First-principles data

When the first transition state in the aqueous cleavage of the Si-Si bond of SiH(OH)2-SiH3 (a cluster model of silicon) by F⁻ with NH4⁺ (3 further explicit waters, etchant at 1 mol/L, its parts already together, associative path; at this point: Si-F forms) is calculated with ωB97M-V/SMD//B3LYP-D4, the Si-Si Wiberg bond order (bond to the leaving group) is 0.93, the intrinsic atomic orbital charge on the central Si is 1.23 e, the intrinsic atomic orbital charge on the leaving Si is 0.33 e and the Si-F Wiberg bond order (forming bond) is 0.18.
We ran ωB97M-V/SMD//B3LYP-D4 on the first transition state in the aqueous cleavage of the Si-Si bond of Si(OH)F-Si on an edge of a ten-atom cage cut from silicon and capped with H, as on a (100) face (a cluster model of silicon) by acid hydrolysis with H3O⁺ (3 further explicit waters, etchant at 1 mol/L, associative path; at this point: Si-O forms) and found that its Si-Si Wiberg bond order (bond to the leaving group) is 0.94, its intrinsic atomic orbital charge on the central Si is 1.13 e, its intrinsic atomic orbital charge on the leaving Si is 0.00 e and its Si-O Wiberg bond order (forming bond) is 0.09.
We ran ωB97M-V/SMD//B3LYP-D4 on the first-formed intermediate of Si-Si bond scission in SiH(SiH3)2-SiH3 (cluster model of silicon) by F⁻ in aqueous solution (4 further explicit waters, etchant at 1 mol/L, associative path; at this point: adduct) and found that its Si-Si Wiberg bond order (bond to the leaving group) is 0.83, its intrinsic atomic orbital charge on the central Si is 0.29 e, its intrinsic atomic orbital charge on the leaving Si is 0.21 e and its Si-F Wiberg bond order (new bond) is 0.22.
We ran ωB97M-V/SMD//B3LYP-D4 on the second transition state in the aqueous cleavage of the Si-Si bond of Si(OH)F-Si on an edge of a ten-atom cage cut from silicon and capped with H, as on a (100) face (a cluster model of silicon) by water (helped by NH3) (3 further explicit waters, etchant at 1 mol/L, associative path; at this point: Si-Si breaks) and found that its Si-Si Wiberg bond order (bond to the leaving group) is 0.34, its intrinsic atomic orbital charge on the central Si is 1.45 e and its intrinsic atomic orbital charge on the leaving Si is -0.33 e.